Within r2SCAN+rVV10, a top Al atom (originally bonded to 3 F and 3 O) carrying 1 NH3 on fluorinated alpha-Al2O3(0001), 10.2 F/nm² (with surface reconstruction, 1.37 nm² surface cell) (remark: a state may be metastable; the surface has many rebuilt forms, and lower ones may exist) is found to have an outward displacement of the Al atom of 0.06 Å.